Computed values

Ba2SrAu3O6 [C2/m, no. 12] / GGA-PBEsol / density of states within about 0.4 eV of the Fermi level: 1.075 states/eV per atom / shear modulus (Hill average): 12.10 GPa / Young's modulus (Hill average): 33.82 GPa / highest zone-centre vibration of the computed cell: 672.4 cm⁻¹ / energy of mixing from BaAuO2 and SrAuO2 in the R-3m structure: 1.410 meV/atom / Poisson's ratio (Hill average): 0.398
Sc2MnRu2Sn [C2/m, no. 12] / HISS / density of states within about 0.4 eV of the Fermi level: 0.162 states/eV per atom / spin polarisation near the Fermi level: 7.60 % / largest spin moment on one atom: 4.308 μB
CuPdNi2 [P2/m] / LDA / density of states within about 0.4 eV of the Fermi level: 1.457 states/eV per atom / spin polarisation near the Fermi level: -40.75 % / largest spin moment on one atom: 0.562 μB
In5B2Sb7 [I-4m2, no. 119] / GGA-PBEsol / density of states within about 0.4 eV of the Fermi level: 0.171 states/eV per atom
MgFe2O3 [Immm, no. 71] / r²SCAN (remark: doubtful: the run may have ended in a false, metastable or unconverged electronic or spin state) / density of states within about 0.4 eV of the Fermi level: 0.387 states/eV per atom / spin polarisation near the Fermi level: -99.99 % / highest zone-centre vibration of the computed cell: 513.0 cm⁻¹
HfMoN2 [P312] / LDA / density of states within about 0.4 eV of the Fermi level: 0.322 states/eV per atom
L12 Ni3Ge [Pm-3m, no. 221] / LDA / density of states within about 0.4 eV of the Fermi level: 0.680 states/eV per atom
Mn2Fe4Al3In3 [I4/mmm, no. 139] / LDA / density of states within about 0.4 eV of the Fermi level: 1.092 states/eV per atom / spin polarisation near the Fermi level: -62.79 % / largest spin moment on one atom: 2.372 μB
Hf5TiS6 [P-62m, no. 189], under biaxial strain of +1% in the (0001) plane / r2SCAN+SOC / density of states within about 0.4 eV of the Fermi level: 0.133 states/eV per atom / energy relative to the unstrained cell: 2.904 meV/atom / mean in-plane stress, positive in tension: 2.751 GPa
Fe3GaSi2 [P6/mmm, no. 191], under biaxial strain of +1.6% in the (0001) plane / r²SCAN / density of states within about 0.4 eV of the Fermi level: 0.365 states/eV per atom / highest zone-centre vibration of the computed cell: 448.5 cm⁻¹ / largest spin moment on one atom: 2.091 μB / energy relative to the unstrained cell: 7.030 meV/atom / mean in-plane stress, positive in tension: 5.106 GPa
TiNi6P4 [P-6m2, no. 187] / rVV10 / density of states within about 0.4 eV of the Fermi level: 0.714 states/eV per atom
Au2Ag8InSb [C2/m, no. 12], at 10 gigapascals / r2SCAN+D3(BJ) (remark: doubtful) / density of states within about 0.4 eV of the Fermi level: 0.218 states/eV per atom